Calculations on V_O near the interface of orthorhombic HfO2 with its (100) face on amorphous SiO2 (in orthorhombic HfO2, 0.3 Å from interface 2, at a mixed 2Hf/1Si coordinated site) with TASK (remark: one site in one model; shallow levels aren't counted; the defect moves or rebonds away from this site) yield a favoured charge state with the Fermi level at the valence band edge of orthorhombic HfO2 of 2 e and an equilibrium defect charge state for EF at the orthorhombic HfO2 CBM of -2 e.